DFT (r2SCAN) gives As on O's site in cubic Y2O3 (Ia-3) a distance from the As atom to its nearest neighbour, Y (charge -1) of 2.54 Å and a displacement of the As atom from the lattice site (charge -1) of 0.67 Å.
DFT (LDA) predicts that (La, Nb) co-doped monoclinic ZrO2 (P21/c) with 6.25% La and 6.25% Nb on the cation sites (epitaxially strained to the (001) plane of the polar phase at -2% biaxial strain, in its own lowest-energy orientation, single Zr28La2Nb2O64 SQS) (remark: not checked against measurements) has a mean static permittivity (at fixed strain) of 20.0, a static permittivity normal to the film (at fixed strain, with its long axis along the film's normal and its twofold axis in the film's plane) of 16.8, a mean optical permittivity of 5.44, a lowest principal static permittivity (at fixed strain) of 16.6, a middle principal static permittivity (at fixed strain) of 21.0 and a highest principal static permittivity (at fixed strain) of 22.4.
PW6B95-D3(BJ)//ωB97X-D3(BJ) gives the gas-phase formation of Rh(CH2CHCH2)2(SiH3) and CH3CHCH2 from Rh(CH2CHCH2)3 and SiH4 by silylation (remark: not checked against measurements; part of the path wasn't followed, so the barrier may be higher) an activation enthalpy at 298 K (from separated reactants, singlet path) of 57.0 kJ/mol.
hybrid DFT (HSE06) gives complex of Re_Mo and a nearby H adatom in unsupported monolayer 2H-MoS2 (remark: such sites, shapes and spins missed their lab check) a net spin moment (charge +2) of 0.0 μB, a distance from the Re atom to its nearest neighbour, S (charge +2) of 2.34 Å, a Bader charge of the Re atom (charge +2) of 1.02 e, a distance from the H atom to its nearest neighbour, S (charge +2) of 1.35 Å, a height of the H atom above the sheet's outer atomic plane (charge +2) of 1.24 Å and a Bader charge of the H atom (charge +2) of 0.13 e.
optB88-vdW//rev-vdW-DF2 predicts that SiBr3 adsorbed on Si-terminated tetragonal WSi2(112) (remark: the same calculation in rev-vdW-DF2 missed its lab check) has a formation energy (against HBr(g), SiH4(g) and H2(g)) of -3.76 eV.
transition-state theory with Eckart tunneling on CCSD(T)//ωB97X-D3(BJ) predicts that Rh(CH2CHCH2)(CO) + H2O → RhH(CH2CHCH2)(OH)(CO) (gas phase, oxidative addition) (remark: the same calculation in ωB97M-V missed its lab check on rates; may be far slower at low pressure; its basis overbinds saddles with such heavy atoms, so the barrier is probably too low) has a log10 of the rate constant in cm³ molecule⁻¹ s⁻¹ (100 °C, high-pressure limit) of -20.0, a log10 of the rate constant in cm³ molecule⁻¹ s⁻¹ (200 °C, high-pressure limit) of -18.7, a log10 of the rate constant in cm³ molecule⁻¹ s⁻¹ (300 °C, high-pressure limit) of -17.8 and a log10 of the rate constant in cm³ molecule⁻¹ s⁻¹ (400 °C, high-pressure limit) of -17.1.
transition-state theory on RPBE//r2SCAN+rVV10 gives the reaction O-SiH3* + H → O-SiH2* + H2 (hydrogen abstraction by a radical; following O-H* + SiH3(NiPr2) → O-SiH3* + HNiPr2; the grafted Si is bonded to one O of the surface) on α-cristobalite SiO2(101) surface with 4.9 single silanol groups/nm² (computational cell spanning 1.63 nm^2) (remark: not checked against measurements) a log10 of the rate of crossing the barrier in s⁻¹ (from the gas at 1 Torr, per free site, 100 °C) of 4.3, a log10 of the rate of crossing the barrier in s⁻¹ (from the gas at 1 Torr, per free site, 200 °C) of 4.5, a log10 of the rate of crossing the barrier in s⁻¹ (from the gas at 1 Torr, per free site, 300 °C) of 4.7 and a log10 of the rate of crossing the barrier in s⁻¹ (from the gas at 1 Torr, per free site, 400 °C) of 4.8.
DFT (r2SCAN) predicts that the CTB on (111) in gallium phosphide (F-43m) (rotational twin, 2% biaxial compressive strain in-plane) has an expansion normal to the fault of 0.011 Å and a step in an electron's potential energy across the fault (going towards the cation face) of -0.011 eV.
DFT (r2SCAN) predicts that a Zn atom (bonded to 4 O; 3.84 Å from the defect) at interstitial H (charge -1; as a hydroxyl; nearest metals Zn at 2.3 Å, Zn at 2.4 Å, Ga at 2.4 Å, Zn at 2.7 Å and Zn at 2.9 Å) in a-In–Ga–Zn–O with cation ratio In:Ga:Zn = 1:3:6 (remark: not checked against measurements; a learned potential made the glass; metals trap two of the electrons, and in HSE06 such forms are almost never as stable as charge +1; without the cell's charged background, about 0.2 eV higher per unit of positive charge; with the core hole its sign may differ) has an initial-state Zn 1s binding-energy shift (relative to its element's mean in the defect-free film) of 0.01 eV and an initial-state Zn 1s binding-energy shift (relative to the same atom without the defect) of -0.04 eV.
ωB97M(2)//PBE0-D3(BJ) predicts that the gas-phase reaction Zr(CH2SiMe3)Cl3 → ZrCl3 + CH2SiMe3 (remark: not checked against measurements) has a bond dissociation enthalpy at 298 K of 310.2 kJ/mol.
r2SCAN+rVV10 gives a slab model of the orthorhombic Pca21 ZrO2 (001) surface (free-standing, 8 cation layers) (polar axis along c, bare slab, optimized in-plane lattice constants, areas and face labels from the as-cut cell and its polarization) (remark: not checked against measurements; the film left that phase as it relaxed, and what it became depends on the search) a spacing between cation layers 7 and 8 (counted from the polarization's positive face) of 2.628 Å.
r2SCAN + T-matrix and Boltzmann transport gives indium replacing aluminum in α-alumina (1E20 defects/cm3 of charge -2, In relaxes away from the ideal site, phonon scattering by carriers not included) (remark: this method missed its lab check on dopants that give free carriers; the defect's scattering is probably a little low) a mean phonon-defect scattering rate (2 THz) of 3.5 ns⁻¹, a mean phonon-defect scattering rate (3 THz) of 120 ns⁻¹, a mean phonon-defect scattering rate (4 THz) of 380 ns⁻¹, a mean phonon-defect scattering rate (6 THz) of 180 ns⁻¹, a mean phonon-defect scattering rate (8 THz) of 220 ns⁻¹ and a mean phonon-defect scattering rate (12 THz) of 270 ns⁻¹.
RPBE on r2SCAN geometries predicts that ruthenium impurity atoms dissolved in hafnium nitride (Fm-3m) (chemical potentials bounded by the elemental phases or spontaneous vacancy formation, competing compounds not considered) (remark: the same calculation in r2SCAN missed its lab check) has an equilibrium activation energy of diffusion by N vacancies, from its most stable site (Hf-rich) of 3.26 eV and an equilibrium activation energy of diffusion by N vacancies, from its most stable site (N-rich) of 5.56 eV.
RPBE on rescaled rev-vdW-DF2 geometries gives oxygen in-diffusion at Pd(100) (oxygen coverage 1.6 nm⁻², from the most favorable site on the surface to the most favorable one at most 2.15 Å beneath it) an overall barrier (without zero-point energy) of 1.21 eV.
r2SCAN on r2SCAN+rVV10 geometries gives one CO2 molecule in amorphous SiOCN with 11 at.% H (Si40O40N18C10H14 model) (at one cell's bottleneck, in a ring of 11 Si, 1 C, 3 N and 7 O atoms, centred 2.17 Å from the nearest atom of the undisturbed glass, closest contact C to H 2.32 Å) (remark: not checked against measurements; the glass is a bond-switching model; for the intact gas, which may also react with the glass) a barrier to permeation (highest point of the easiest path through the glass, relative to the free gas) of 0.26 eV and a barrier to diffusion (highest point of the easiest path through the glass, relative to the lowest site) of 0.49 eV.
LAK on r2SCAN geometries predicts that an O atom (bonded to 1 In, 1 Ga and 2 Zn; to 1 In, 1 Ga and 1 Zn without the defect; 2.78 Å from the defect) at an O vacancy (charge +2; the missing O was bonded to 2 In and 2 Zn; nearest metals Zn at 2.2 Å, In at 2.4 Å, In at 2.5 Å, Zn at 2.7 Å and Ga at 3.4 Å) in a-In–Ga–Zn–O with cation ratio In:Ga:Zn = 3:1:1 (remark: such values missed their lab check; a learned potential made the glass) has a quadrupole coupling C_Q of ¹⁷O of -2.45 MHz.
ωB97M-V/SMD//B3LYP-D4 with no outer waters predicts that the aqueous conversion of [Fe(NH2OH)(H2O)5]²⁺ (octahedral, quintet, ligand bound by 1 O on N, protonated at amine N) to [Fe(NH2OH)(H2O)5]²⁺ (octahedral, quintet, ligand bound by 1 O on NH, protonated at coordinated O on N) (ligand, in any protonation state: hydroxylamine) (remark: not checked against measurements) has a standard Gibbs energy change at 25 °C of 18.8 kJ/mol.
rev-vdW-DF2//r2SCAN+rVV10 predicts that atomic N adsorbed on β-Si3N4(0001) with 6.0 F and 6.0 NH per nm² (coverage of 0.67 × 10¹⁴ cm⁻²) (remark: not checked against measurements; a bond of the surface opens) has an adsorption energy (negative if bound) of -1.68 eV and an adsorption energy (against half a free N2 molecule) of 3.48 eV.
HSE06 ΔSCF gives a Ge atom (bonded to 1 H at 1.51 Å and 3 O at 1.74 to 1.77 Å; 2.0 Å into the amorphous GeO2 from the interface) in a stack of GeO2/Ge(110) interface (remark: atoms' shifts narrowly missed their lab check; one small model of the interface; includes this model's interface dipole) a core-level Ge 2p binding-energy shift (relative to the mean line inside the Ge) of 1.53 eV.
CCSD(T)//ωB97X-D3(BJ) gives the gas-phase dissociative ionization e⁻ + CpH → C5H5⁺ (SMILES [C]1=CCC=C1) + H + 2 e⁻ (parent molecule: cyclopentadiene) a thermochemical threshold energy at 0 K of 13.08 eV.
transition-state theory on optB88-vdW//r2SCAN+rVV10 gives the reaction O-H* + Si(nPr)(OMe)3 → O-Si(nPr)(OMe)2* + MeOH (Si(nPr)(OMe)3 = trimethoxy(propyl)silane) on TiN(111) capped by 1 ML O in the next-layer N positions, with one in three O bearing H (0.93 nm² supercell, gas pressure 10 Pa) (remark: not checked against measurements) a Arrhenius activation energy of desorption of the gaseous product (250 °C) of 0.57 eV and a log10 of the rate constant of desorption of the gaseous product in s⁻¹ (250 °C) of 10.0.
DFT (LDA) gives Lu- and Ta-codoped o-Hf0.5Zr0.5O2 (Pca2₁), Lu at 6.25% and Ta at 6.25% of the cation sublattice (zero stress, one Hf14Zr14Lu2Ta2O64 SQS supercell, coherent switching, oxygen moving across the cation planes, Pbcm pathway) (remark: not checked against measurements) a switching barrier of 146.8 meV per formula unit, an energy of the reversed state relative to the start, with the dopants left in place of 0.0 meV per formula unit and a spontaneous polarization (half the charge switched along c) of 66.7 μC/cm².
RPBE//rev-vdW-DF2 gives the reaction Ru(C2H5)Cp(CO)2* + O* → Ru(C2H5)Cp(CO)* + CO2* on Ru(0001) precovered with 5.0 O per nm² (periodic surface cell of 1.59 square nanometres) (remark: the barrier may be too low, as DFT didn't follow the whole path; DFT didn't follow the whole path) an activation barrier from the separately adsorbed reactants of 1.49 eV.
LAK on r2SCAN geometries gives an O atom (bonded to 2 In, 1 Ga and 1 Zn; 2.63 Å from the defect) at an O vacancy holding one H (charge +1; as H on metal; the missing O was bonded to 2 In and 2 Zn; nearest metals In at 2.0 Å, Zn at 2.2 Å, In at 2.2 Å, Zn at 2.3 Å and Ga at 3.4 Å) in low-density non-crystalline InGaZnO4 (mass density 5.24 g/cm³) (remark: such values missed their lab check; a learned potential made the glass) a quadrupole coupling C_Q of ¹⁷O of 2.23 MHz.
r2SCAN+SOC + Boltzmann transport with a constant mean free path gives Mg5Hg3 (P6_3/mcm) (r2SCAN-optimized geometry) (remark: not checked against measurements) a transverse orbital magnetoresistance Δρ/ρ (averaged over three axes, with field times mean free path at 100 T nm) of 5.2 %, a transverse orbital magnetoresistance Δρ/ρ (averaged over three axes, with field times mean free path at 1000 T nm) of 95 %, a longitudinal orbital magnetoresistance Δρ/ρ (averaged over three axes, with field times mean free path at 100 T nm) of 2.4 % and a longitudinal orbital magnetoresistance Δρ/ρ (averaged over three axes, with field times mean free path at 1000 T nm) of 27 %.
DFT (LDA) predicts that TiO2 (anatase, 16 f.u.) with Ti partially replaced by 1 Al and 1 Ta (lowest-energy ordering found, stress-free Pmm2 structure, ideal anatase setting with a ≤ b) (remark: not checked against measurements; includes local shifts around the defects) has a mean polar displacement of Ti along a of 0.000 Å, a mean polar displacement of Ti along b of 0.000 Å, a mean polar displacement of Ti along c of 0.004 Å and an ionic polarization from formal charges of 0.6 μC/cm².
harmonic transition-state theory on r2SCAN+rVV10//rev-vdW-DF2 predicts that the surface reaction CHCHCHCHC(a) → CHCHCH(a) + CHC(a) over Si-terminated PtSi(011) (axes b < a < c) (remark: the same calculation in rev-vdW-DF2 missed its lab check on barriers; the surface itself rearranges) has a log10 of the forward rate constant in s⁻¹ (200 °C) of -3.3, a log10 of the forward rate constant in s⁻¹ (300 °C) of -0.3 and a log10 of the forward rate constant in s⁻¹ (400 °C) of 1.8.
RPBE ΔSCF on r2SCAN+rVV10 geometries gives a Cl atom (in ClSi; bonded to Si) of reacted SiH3Cl (split into ClSi (on Ir and O), 2 × H (on Ir) and OH (with O from the slab, with no bond to the surface)) on Ir(111), with a quarter layer of O in fcc hollows (2×2) (coverage 0.98 per nm²) (remark: its lab check passed, but had no case like this; other products may be lower) a core-level Cl 2p3/2 binding energy (from the Fermi level, calibrated to one measured line) of 198.80 eV.
rev-vdW-DF2 gives the reaction AlH3(N(CH3)3)* → AlH3* + N(CH3)3* on Mo(110) precovered with 10.7 F per nm² (periodic surface cell of 1.12 square nanometres) (remark: this method missed its lab check on clean surfaces' barriers; the layer rearranges into a higher form than its reference, and a lower one may exist; an adsorbed state may be short-lived; it may split as it lands; the layer has a lower arrangement that the search missed; the barrier may be too high, as the path starts above the reactants' lowest state; only an estimate, as no saddle converged) an activation barrier from the adsorbed reactant of 1.80 eV.
HISS gives the self-trapped-hole peroxide state (q = +2) in a-In-Ga-Zn-O with In:Ga:Zn = 1:1:4 (on atoms within a few Å of an O site of the highest valence state, which started with Zn bonds of 1.87, 1.94 and 1.96 Å, for EC − EF = 0, perfect film taken as zero) (remark: a learned potential made the glass; not checked against measurements, and a related check on crystals missed; one site in one model) a formation energy (charge +2) of 3.39 eV.
DFT (r2SCAN) gives GaAs (space group F-43m) doped with 3.4×10²⁰ cm⁻³ O occupying 1.56% of the As sublattice (ordered neutral dopants, r2SCAN lattice parameters of the pristine host, site symmetry -43m) (remark: not checked against measurements) a mean nearest-neighbor distance of O of 2.166 Å, a displacement of O from the lattice site of 0.00 Å and a mean nearest-neighbor distance of the replaced atom in the undoped host of 2.454 Å.
RPBE predicts that O2 adsorbed on bare θ-TaN(0001), ending in Ta (coverage 1.12 per nm², reacted: split into 2 × O (on Ta), 1 O-O bond opened) (remark: the same calculation in r2SCAN+rVV10 missed its lab check; the surface is metastable, as it has a lower form) has a reactive adsorption energy from the gas (negative if exothermic) of -10.05 eV.